Computed values

a-Ga₂O₃, O atom (bonded to 3 Ga; to 4 Ga without the defect; 3.00 Å from the defect) at an O vacancy (charge +2; the missing O was bonded to 2 Ga; nearest metals Ga at 2.4 Å, Ga at 2.7 Å, Ga at 3.0 Å, Ga at 3.3 Å and Ga at 3.5 Å) / DFT-r2SCAN (remark: such values missed their lab check; a learned potential made the glass) / ¹⁷O C_Q 3.93 MHz / asymmetry parameter of the nuclear quadrupole interaction 0.36
a-InGaZnO₄ at a low density of 5.24 g/cm³, O atom (neighbours Zn at 1.94 Å (which has 4 O), Zn at 1.96 Å (4 O), In at 2.00 Å (4 O); 3.72 Å from the defect) at an O vacancy (charge 0; the missing O was bonded to 1 In, 1 Ga and 1 Zn; nearest metals Zn at 1.7 Å, In at 1.7 Å, Ga at 2.8 Å, In at 3.1 Å and Ga at 3.3 Å) / HSE06 on r2SCAN geometries (remark: such values missed their lab check; a learned potential made the glass) / ¹⁷O C_Q -4.64 MHz / asymmetry parameter of the nuclear quadrupole interaction 0.79
a-InGaZnO (In:Ga:Zn = 1:3:2), O atom (bonded to 1 In, 2 Ga and 1 Zn; to 1 In, 1 Ga and 1 Zn without the defect; 3.85 Å from the defect) at an O vacancy (charge +2; the missing O was bonded to 1 In and 2 Ga; nearest metals Ga at 2.2 Å, In at 2.6 Å, Ga at 3.0 Å, Zn at 3.4 Å and In at 3.5 Å) / LAK on r2SCAN geometries (remark: such values missed their lab check; a learned potential made the glass; includes a lasting rearrangement of the glass; the sign means little, as η is near 1) / ¹⁷O C_Q 2.12 MHz
a-InGaZnO (In:Ga:Zn = 3:1:2), O atom (bonded to 2 In, 1 Ga and 1 Zn; 2.99 Å from the defect) at an O vacancy holding one H (charge -1; as H on metal; the missing O was bonded to 2 In and 1 Ga; nearest metals In at 2.0 Å, In at 2.3 Å, Ga at 2.4 Å, Ga at 3.0 Å and Zn at 3.5 Å) / LAK on r2SCAN geometries (remark: such values missed their lab check; a learned potential made the glass; metals trap two of the electrons, and in HSE06 such forms are almost never as stable as charge +1) / ¹⁷O C_Q 3.18 MHz
a-InGaZnO (In:Ga:Zn = 5:1:3), O atom (bonded to 3 In; 1.51 Å from the defect) at interstitial H (charge -1; as a hydroxyl; nearest metals Zn at 2.4 Å, In at 2.6 Å, In at 2.7 Å, In at 2.7 Å and In at 2.8 Å) / LAK on r2SCAN geometries (remark: such values missed their lab check; a learned potential made the glass; it may ionize in a larger cell; metals trap two of the electrons, and in HSE06 such forms are almost never as stable as charge +1) / ¹⁷O C_Q 3.41 MHz
amorphous gallium zinc oxide with an atomic Ga:Zn ratio of 2:1, O atom (bonded to 2 Ga and 1 Zn; 3.89 Å from the defect) at interstitial H (charge +1; as a hydroxyl; nearest metals Ga at 2.2 Å, Ga at 2.3 Å, Ga at 2.6 Å, Ga at 2.8 Å and Ga at 3.4 Å) / DFT-r2SCAN (remark: such values missed their lab check; a learned potential made the glass) / ¹⁷O C_Q 4.42 MHz / asymmetry parameter of the nuclear quadrupole interaction 0.04
a-InGaZnO (In:Ga:Zn = 1:3:6), O atom (neighbours Ga at 1.89 Å (which has 4 O), Ga at 1.97 Å (3 O), Zn at 2.15 Å (5 O), Zn at 2.18 Å (4 O); 2.55 Å from the defect) at an O vacancy holding one H (charge -1; as H on metal; the missing O was bonded to 2 Ga and 1 Zn; nearest metals Ga at 1.8 Å, Zn at 2.0 Å, Ga at 2.4 Å, Zn at 2.5 Å and Zn at 3.1 Å) / DFT-r2SCAN (remark: such values missed their lab check; a learned potential made the glass; it may ionize in a larger cell; metals trap two of the electrons, and in HSE06 such forms are almost never as stable as charge +1) / ¹⁷O C_Q -1.07 MHz / asymmetry parameter of the nuclear quadrupole interaction 0.41
amorphous In-Ga-Zn oxide (In:Ga:Zn = 1:2:1), O atom (of a hydroxyl; neighbours Zn at 1.99 Å (which has 4 O), Zn at 2.03 Å (4 O), Zn at 2.09 Å (4 O); H at 0.967 Å; 0.97 Å from the defect) at interstitial H (charge +1; as a hydroxyl; nearest metals Zn at 2.5 Å, Zn at 2.5 Å, Zn at 2.5 Å, Ga at 3.2 Å and Ga at 3.2 Å) / HSE06 on r2SCAN geometries (remark: such values missed their lab check; a learned potential made the glass) / ¹⁷O C_Q -6.40 MHz / asymmetry parameter of the nuclear quadrupole interaction 0.16